First-principles data

Zn2SSe [P3m1] / HSE06@PBE / theoretical Eg 2.50 eV
β-NaS, -1.5% biaxial strain in the (11-20) plane / HSE06@PBE / theoretical Eg 2.37 eV
CaZnSeTe [R3m, #160] / LDA / theoretical Eg 1.33 eV
Si4C3Ge [Amm2, #38] / PBEsol / theoretical Eg 0.00 eV